Calculated properties

Formula; Space group; Case; Theory; Remark; Result
a-Ga-Zn-O (cation ratio Ga:Zn = 1:1); -; "Zn atom (neighbours O at 1.96, 2.00 and 2.02 Å; H at 1.65 Å; nearest metal Zn at 2.93 Å; 1.65 Å from the defect) at interstitial H (charge -1; as H on metal; nearest metals Zn at 1.7 Å, Zn at 1.7 Å, Zn at 3.2 Å, Ga at 3.3 Å and Ga at 3.3 Å)"; r2SCAN ΔSCF; "not checked against measurements; a learned potential made the glass; usually not the lowest form at this charge; without the cell's charged background, about 0.2 eV higher per unit of positive charge"; ΔEB(Zn 2p) with respect to the pristine-film Zn average 0.11 eV
a Si dangling bond (backed by three O) near the interface of SiO2 on Si(001) (model 3); -; 3.6 Å into the amorphous SiO2 from interface 2, total charge 0, reaction: Si-H + H2O → Si-OH + H2; HSE06; "one path at one site in one model; an end point may not be fully relaxed; not checked against measurements"; "energy of the reaction's starting structure, taking the isolated uncharged passivated site plus H2O in vacuum as zero -0.12 eV; TS energy vs. isolated neutral passivated site + H2O(g) 1.44 eV; FS energy vs. lone neutral passivated center and H2O(g) -0.73 eV"
HfN; Fm-3m; interstitial Ar, Ar takes a site of N and pushes that atom out, under 1 bar of Ar, if no compound forms; r2SCAN; "not checked against measurements; the small cell strains the interstitial, raising its energy"; "log10 of the equilibrium concentration of dissolved Ar in atoms per host atom at 100 °C -193.5; log10 of the equilibrium concentration of dissolved Ar in atoms per host atom at 400 °C -110.2; log10 of the equilibrium concentration of dissolved Ar in atoms per host atom at 800 °C -71.6"
XeF2 on GaN(0001) terminated by a 3:1 mix of NH2 and NH3 on the top Ga atoms; -; not dissociated, surface concentration 0.95E14 cm-2; r2SCAN+rVV10; "not checked against measurements; the slab has an unscreened polarization field; at best metastable, as a reacted form is lower in r2SCAN+rVV10"; electronic adsorption energy ΔE_ads, exothermic negative -0.34 eV
zinc blende gallium monoarsenide; -; defect pair of a hydrogen interstitial defect and tin at the gallium position, charge 0, atom: As with 3 Ga at 2.45 Å and 1 Sn at 2.83 Å, 2.8 Å from the defect; PBEsol ΔSCF on r2SCAN geometries; "such values missed their lab check; one k-point can split like atoms by about 0.3 eV"; ΔEB(As 3d) relative to the perfect crystal -0.22 eV
hydroxylated monoclinic HfO2 (-111) facet with 2.3 terminal OH and 2.3 μ-OH groups per nm²; -; "surface Hf atom (bonded to 6 O, and to N of the adsorbate; 1.5 Å below the adsorbate-free surface's top heavy atom; one of 2 alike) beside intact adsorbed Mo(NtBu)2(NMe2)2, at a coverage of 0.57/nm²"; HSE06 ΔSCF on r2SCAN+rVV10 geometries; "its lab check passed, but had no case like this; its calibration, in a metal, may not carry over; less sure for a transition metal in a compound"; Hf 4f7/2 BE (vs. E_vac of the adsorbate-free surface, one-point calibration to experiment) 21.25 eV
4H-carborundum; -; defect pair of oxygen at the carbon position and magnesium at the silicon position, 4H polytype, charge -1, spin 1/2, on the hexagonal site of C and the quasi-cubic site of Si, about Cs symmetry, nucleus: C with 4 Si at 1.88 to 1.89 Å, 4.45 Å from the atom with the most spin, mean of 2 alike; HSE06; -; "principal ¹³C hyperfine coupling constant of smallest magnitude 22.0 MHz; intermediate-magnitude principal value of the ¹³C hyperfine tensor 22.1 MHz; ¹³C hyperfine principal value Azz (largest in magnitude) 27.1 MHz; core contribution to A_iso(¹³C) -1.31 MHz"
Nb2O5 in non-crystalline form; -; reaction Nb-O + NH3 → Nb-NH2 + H-O of one molecule with one Nb-O bond, attack at the Nb of one NbO7 unit, 2.05 Å bond taken as typical, leaving O shared by 2 Nb with a bridging angle of 110°; transition-state theory on r2SCAN+rVV10; "not checked against measurements; a learned potential made the glass; other bonds change too; the search is unsure in glasses with a metal; the attacked bond doesn't fully break; no tunnelling or back reaction"; "log₁₀ k_eff (effective rate per bond in s⁻¹, equilibrium with 1 bar gas, 400 °C) -5.7; log₁₀ k_eff (effective rate per bond in s⁻¹, equilibrium with 1 bar gas, 900 °C) -1.3"
Si-substituted InAlP2 (P-4m2, 3.12% of In atoms replaced, dopant density 3.4×10²⁰ cm⁻³); -; atomically ordered alloy, neutral dopants on a regular lattice, r2SCAN cell of the dopant-free crystal, SOC off; LAK on r2SCAN geometries; "not checked against measurements; the sampled k-points may miss some valleys"; EF − EC (undoped host with the same number of electrons in jellium) 0.171 eV
hydroxylated anatase TiO2(001), with 4.7 terminal OH per nm²; -; "Ti atom (in C11H18OTi; bonded to O and 5 C, and to 2 O of the surface) of the adsorbed product of the step O-H* + O-Ti(C5Me5)(OMe)2* → (O)2Ti(C5Me5)(OMe)* + MeOH (earlier: Ti(C5Me5)(OMe)3 binds at O-H and loses OMe as MeOH), coverage 0.78 per nm²"; HSE06 ΔSCF on r2SCAN+rVV10 geometries; "its lab check passed, but had no case like this; the real surface's full reconstruction is left out; the product may have lower forms; less sure for a transition metal in a compound"; XPS chemical shift of Ti 2p3/2 from the substrate component -1.62 eV
w-aluminium nitride; -; cadmium at the aluminum position, charge +1, spin 1, about C1 symmetry, nucleus: Cd with 4 N at 2.08 to 2.23 Å, part of the defect, 2.2 Å from the atom with the most spin; PBEsol on HSE06 geometries; the isotropic part lacks core polarization; "¹¹¹Cd isotropic hyperfine coupling constant 179 MHz; axial hyperfine parameter b of ¹¹¹Cd (defined by A∥ = a + 2b) 18.1 MHz"
clean Cu(111) surface; -; "C atom (bonded to 2 H and 2 C; one of 2 alike) of intact adsorbed BuPO3H2, at a coverage of 0.67/nm²"; PBEsol ΔSCF on r2SCAN+rVV10 geometries; not checked against measurements; core-level C 1s binding-energy shift (relative to C bonded to 2 H and 2 C in gaseous BuPO3H2, a mean over 2 such atoms, after adding the adsorbate-free surface's work function) -1.26 eV
a single Ti adatom at a close-packed step of Ta(110); -; -; PBEsol; functionals disagree on its spin; "distance to the nearest Ta atom at the step's foot 2.59 Å; Bader atomic charge at the step foot 0.54 e; Hirshfeld spin moment, absolute value, at the step's foot 0.00 μB"
a-Ga-Zn-O (cation ratio Ga:Zn = 1:5); -; "O atom (bonded to 1 Ga and 2 Zn; 3.50 Å from the defect) at an O vacancy (charge +2; the missing O was bonded to 2 Ga and 1 Zn; nearest metals Ga at 2.1 Å, Zn at 2.6 Å, Zn at 3.0 Å, Ga at 3.3 Å and Zn at 3.4 Å)"; r2SCAN; "such values missed their lab check; a learned potential made the glass"; "C_Q(¹⁷O) 5.48 MHz; quadrupolar asymmetry parameter ηQ 0.32"
gaseous RuCpH(CO); -; name: carbonyl(cyclopentadienyl)hydridoruthenium; binary-encounter-Bethe (BEB) theory on G0W0 levels//ωB97X-D3(BJ); not checked against measurements; "peak electron-impact total ionization cross section (TICS) 22.1 Å²; position of the maximum in the electron ionisation cross-section 74 eV"
chlorinated α-Al2O3(0001), with 5.1 terminal Cl and 5.1 bridging OH per nm²; -; "N atom (in C9H24HfN3; bonded to 2 C and Hf) of the adsorbed product of the step O-H* + Hf(NEtMe)4 → O-Hf(NEtMe)3* + HNEtMe, coverage 0.73 per nm²"; HSE06 ΔSCF on r2SCAN+rVV10 geometries; "its lab check passed, but had no case like this; the product may have lower forms"; N 1s BE (vs. E_vac of the adsorbate-free surface, one-point calibration to experiment) 404.87 eV
GeSe2 in non-crystalline form; -; one triplet O2 molecule, static geometry at the minimum-energy site of one simulation cell, centre 3.39 Å from the closest atom of the guest-free glass, closest contact O···Se = 3.38 Å; r2SCAN+rVV10; "a learned potential made the glass; the search can miss sites where the gas takes an electron or reacts"; "rigid-host harmonic ω_max of the guest 1610 1/cm; 2nd highest harmonic frequency of the guest (host atoms fixed) 90 1/cm; 3rd highest harmonic frequency of the guest (host atoms fixed) 80 1/cm; 4th highest harmonic normal-mode frequency of the gas species with the glass network fixed 70 1/cm; 5th highest harmonic normal-mode frequency of the gas species with the glass network fixed 40 1/cm; 6th highest harmonic normal-mode frequency of the gas species with the glass network fixed 40 1/cm"
amorphous In-Zn oxide (In:Zn = 1:2); -; "In atom (bonded to 5 O; 3.35 Å from the defect) at an O vacancy holding one H (charge -1; as H on metal; the missing O was bonded to 5 Zn; nearest metals Zn at 1.8 Å, Zn at 1.9 Å, Zn at 2.1 Å, Zn at 2.2 Å and Zn at 2.3 Å)"; r2SCAN; "such values missed their lab check, which had only other elements; a learned potential made the glass; it may ionize in a larger cell; metals trap two of the electrons, and in HSE06 such forms are almost never as stable as charge +1"; "¹¹⁵In nuclear quadrupole coupling constant (C_Q) -160 MHz; quadrupolar asymmetry parameter ηQ 0.63"
Ir(CH2CHCH)(CO)3* dissociation into Ir(CO)3* and CH2CHCH* on Ir(211); -; -; optB88-vdW//rev-vdW-DF2; the same calculation in rev-vdW-DF2 missed its lab check; reaction barrier measured from the adsorbed reactant 0.23 eV
bixbyite In2O3; Ia-3; Ge on In's site next to Si on In's site, charge +2, C1 symmetry; PBEsol at r2SCAN's lattice; -; average Si–O bond length over 4 bonds to the defect Si 1.709 Å
uncovered In0.5Ga0.5As (110) crystal face; -; "etch step *Ga + *AsH2 + HBr(g) → *Ga-Br + AsH3(g) (HBr turning AsH2 into AsH3, with its Br going to Ga; once the site has reacted with 2 HBr), 1.46 nm² surface cell"; r2SCAN+rVV10; "the alloy is an ordered stand-in; charges from the smooth valence density"; "QTAIM charge of the reacting As atom in the transition state 0.30 e; QTAIM charge of the reacting In atom in the transition state 0.73 e; QTAIM charge of the reacting Br atom in the transition state -0.37 e; QTAIM charge of the reacting H atom in the transition state 0.15 e"
vanadium(III) nitride; No. 187; tin diffusion by exchange with a vacancy, substitutional on the N site, paired with V_N; r2SCAN; a structure wasn't relaxed in its final electronic state; "net atomic charge of Sn from Bader analysis, lowest-energy state -0.38 e; magnetic moment of Sn in the lowest-energy state 0 μB; ΔV_rel (ground state) 21.0 Å^3; minimum Sn-V distance in the ground state 2.30 Å; minimum Sn-N distance in the ground state 2.79 Å"
a rearranged form of bare monoclinic ZrO2(001), after replacing 11.2 O per nm² by 2 F each; -; 1.07 nm² cell; r2SCAN+rVV10; a rebuilt layer, which a real surface needn't reach; "mean net atomic charge (Bader) before modification, surface Zr that gains 2 added F neighbors 2.68 e; mean atoms-in-molecules (AIM) Bader charge after the modification for surface Zr having 2 added F in its coordination shell 2.73 e; starting mean length of the surviving Zr–O back bonds at surface Zr to which 2 added F will be bonded 2.159 Å; average length of the unbroken Zr–O back bonds after surface modification, for surface Zr atoms with 2 added F attached 2.140 Å"
InAlP2; No. 115; manganese interstitial defect; r2SCAN; a lower state may be missing; "unpaired-spin count for q = +2 5; unpaired-spin count for q = +1 4; unpaired-spin count for q = 0 3; Mn local moment for q = +2 (PAW sphere) 3.99 μB; Mn local moment for q = +1 (PAW sphere) 3.61 μB; Mn local moment for q = 0 (PAW sphere) 3.15 μB"